DFT results

Formula, Space group, System, Theory, Remark, Result
beta′-AgMg, -, -, DFT (LDA), -, electronic density of states near the Fermi level (within about 0.2 eV) 0.266 states/eV per atom; mean Fermi velocity ⟨v_F⟩ 13.25 10⁵ m/s
As2Se2SnTe2, R3m, on the lattice of SnSb2Se2Te2, DFT (LDA), doubtful, electronic density of states near the Fermi level (within about 0.2 eV) 0.068 states/eV per atom
NZr, P63/mmc, -0.75% uniaxial strain along [11-20], AM05, -, electronic density of states near the Fermi level (within about 0.2 eV) 0.259 states/eV per atom
BInP2, P3m1, -, LDA (VWN), -, electronic density of states near the Fermi level (within about 0.2 eV) 0.144 states/eV per atom
CGa6Zr2, Fm-3m, on the lattice of Ti2Ga6C, r2SCAN+SOC, -, electronic density of states near the Fermi level (within about 0.2 eV) 0.552 states/eV per atom
Ta3Mo4, C2/m, -, DFT-PBE, -, electronic density of states near the Fermi level (within about 0.2 eV) 0.495 states/eV per atom
BaO2SSn, P4/mmm, at 3 GPa, r2SCAN+rVV10, doubtful, electronic density of states near the Fermi level (within about 0.2 eV) 0.039 states/eV per atom
Co3NiSi4, R3, -1% biaxial strain in the (0001) plane, WC, -, electronic density of states near the Fermi level (within about 0.2 eV) 0.393 states/eV per atom
ordered Ta0.25Nb0.75N, P3m1, at 9 GPa, DFT (LDA), -, electronic density of states near the Fermi level (within about 0.2 eV) 0.518 states/eV per atom
N3Nb2Ta, P-3m1, at 7.5 GPa, vdW-DF, -, electronic density of states near the Fermi level (within about 0.2 eV) 0.443 states/eV per atom
AlNaSi, P4/nmm, -, PBE+D3(BJ), -, electronic density of states near the Fermi level (within about 0.2 eV) 0.139 states/eV per atom
FMoP, P-6m2, -, LDA (VWN), doubtful, electronic density of states near the Fermi level (within about 0.2 eV) 1.099 states/eV per atom
ordered HgSe0.5Te0.5, R-3m, at 1.5 GPa, DFT-PBE, -, electronic density of states near the Fermi level (within about 0.2 eV) 0.581 states/eV per atom; mean Fermi velocity ⟨v_F⟩ 6.347 10⁵ m/s
Ge, Ia-3, -, DFT-PBEsol, -, electronic density of states near the Fermi level (within about 0.2 eV) 0.193 states/eV per atom; energy with respect to the hexagonal diamond structure 95.03 meV atom⁻¹
Hf2Ti3N5, R-3m, -, DFT-PBE, -, electronic density of states near the Fermi level (within about 0.2 eV) 0.396 states/eV per atom
ReS4Ti, P-6m2, -, DFT (LDA), -, electronic density of states near the Fermi level (within about 0.2 eV) 0.733 states/eV per atom; highest spin moment of any atom 0.000 μ_B